DFT results

rev-vdW-DF2 run on atomic Co adsorbed on Co/Si-terminated CoSi2(110) finished: shortest interfacial Co–Si bond, adsorbate Co to surface Si = 2.33 angstrom, minimum Co-Co bond length between adsorbate and surface = 2.61 angstrom
rev-vdW-DF2 run on atomic Co adsorbed on Co/Si-terminated CoSi(100) finished: shortest interfacial Co–Si bond, adsorbate Co to surface Si = 2.16 angstrom, minimum Co-Co bond length between adsorbate and surface = 2.45 angstrom
rev-vdW-DF2 run on CoCp(CO)2 adsorbed on bare NiSi(010), in the setting Pnma, whose b is the shortest axis, molecularly adsorbed at 0.89 per nm² (remark: may include a relaxation of the slab itself; partly dissociated, with a bond stretched by over 18%; the thin slab distorts; the surface is metastable, as it has a lower form; a bond of the surface opens) finished: closest bonding distance of adsorbate Co to surface Si = 2.25 angstrom
r2SCAN+rVV10 run on dicobalt hexacarbonyl tert-butylacetylene adsorbed on bare Si(100), with buckled dimers (p(2×2)), coverage 0.42 per nm², intact (remark: partly dissociated, with a bond stretched by over 18%) finished: closest bonding distance of adsorbate Co to surface Si = 2.40 angstrom, closest bonding distance of adsorbate C to surface Si = 1.85 angstrom, closest bonding distance of adsorbate O to surface Si = 1.74 angstrom, largest change in cobalt-carbon bond length on adsorption = 1.042 angstrom, largest change in carbon-oxygen bond length on adsorption = 0.207 angstrom, largest adsorption-induced change in Co-Co bond length = 0.150 angstrom